First-principles data

Q: What does optB88-vdW give for the magnesium iron aluminum oxide MgFeAlO$_{4}$ [Imma, orthorhombic] (remark: not the ground state; doubtful: it includes the strain energy of another functional's geometry)?
A: The E$_{form}$ is -2.6 eV/atom.